DFT results

Formula; Symmetry; System; Method; Remark; Result
Cr2ZrS4; C2/m; -; DFT (LDA); -; "density of states within about 0.2 eV of the Fermi level 0.463 states/eV per atom; spin polarisation near the Fermi level 4.48 %; largest spin moment on one atom 2.760 μB"
Ba2ScO4; I4/mmm; (100) surface, 6.2 Å film; DFT-r2SCAN; -; density of states within about 0.2 eV of the Fermi level 1.073 states/eV per atom
Ti4VPd3; P4/mmm; (110) surface, 6.1 Å film; DFT-HSE06; -; density of states within about 0.2 eV of the Fermi level 0.728 states/eV per atom
Ru3Ir; Pmmn; -; DFT-PBEsol; -; density of states within about 0.2 eV of the Fermi level 0.809 states/eV per atom
Fe2Al (100) surface; I4/mmm; 7.2 Å film; DFT-r2SCAN; -; "density of states within about 0.2 eV of the Fermi level 0.456 states/eV per atom; spin polarisation near the Fermi level -22.63 %; largest spin moment on one atom 2.958 μB"
layered perovskite Sr2RuO4; I4/mmm; (100) surface, 7.7 Å film; DFT-r2SCAN; -; density of states within about 0.2 eV of the Fermi level 0.618 states/eV per atom
BaPdCuSb2 (100) surface; P4/nmm; 7.0 Å film; TM; -; density of states within about 0.2 eV of the Fermi level 0.744 states/eV per atom
MgTi4InN2 (11-20) surface; P-6m2; 4.6 Å film; r2SCAN+D3(BJ)-ATM; -; density of states within about 0.2 eV of the Fermi level 0.686 states/eV per atom
AuAg2In (100) surface; I-4m2; 4.2 Å film; r2SCAN+rVV10+SOC; doubtful; density of states within about 0.2 eV of the Fermi level 0.300 states/eV per atom
TiPt2 (010) surface; Immm; 9.4 Å film; DFT-r2SCAN; -; density of states within about 0.2 eV of the Fermi level 0.895 states/eV per atom
Ta2WMn (110) surface; Fm-3m; 6.6 Å film; DFT-r2SCAN; -; "density of states within about 0.2 eV of the Fermi level 0.927 states/eV per atom; spin polarisation near the Fermi level -13.79 %; largest spin moment on one atom 3.621 μB"
TaRhNiCu; I-4m2; -; HSE12s; -; "density of states within about 0.2 eV of the Fermi level 0.391 states/eV per atom; mean Fermi velocity 5.850 10⁵ m/s"
CaMgLaAg; P4mm; -; HISS+SOC; -; "density of states within about 0.2 eV of the Fermi level 0.640 states/eV per atom; mean Fermi velocity 4.223 10⁵ m/s"
TaNbW2; Fm-3m; -; HISS; -; "density of states within about 0.2 eV of the Fermi level 0.668 states/eV per atom; mean Fermi velocity 7.335 10⁵ m/s"
ZrNi3Ge2 (10-10) surface; P63/mmc; 6.8 Å film; DFT-HSE06; -; density of states within about 0.2 eV of the Fermi level 0.460 states/eV per atom
BaMgCu2; R-3m; -; TM; -; "density of states within about 0.2 eV of the Fermi level 0.593 states/eV per atom; mean Fermi velocity 5.170 10⁵ m/s"
Mg2ZrTi; -; (110)-cut slab, about 8 Å thick; mBEEF; -; density of states within about 0.2 eV of the Fermi level 1.026 states/eV per atom
La3In2Ga2 (010) surface; C2/m; 4.1 Å film; HSE12; -; density of states within about 0.2 eV of the Fermi level 0.822 states/eV per atom
La4Ir2Rh (110) surface; C2/m; 12.2 Å film; v2-sregTM; -; density of states within about 0.2 eV of the Fermi level 0.720 states/eV per atom
Hf4ZrC5; I4/mmm; (110) surface, 4.6 Å film; HSE12s; -; density of states within about 0.2 eV of the Fermi level 0.051 states/eV per atom
AuAgSn2; P21/m; (010) surface, 4.3 Å film; DFT-HSE06; -; density of states within about 0.2 eV of the Fermi level 0.296 states/eV per atom
LaNiCuSi2; I-4m2; -; rev-vdW-DF2; -; density of states within about 0.2 eV of the Fermi level 0.444 states/eV per atom
Si2C (110) surface; I41/amd; 8.0 Å film; DFT-PBEsol; -; density of states within about 0.2 eV of the Fermi level 0.165 states/eV per atom
Rh3Ga; -; (111) film, about 13 Å thick; DFT-r2SCAN; -; density of states within about 0.2 eV of the Fermi level 1.155 states/eV per atom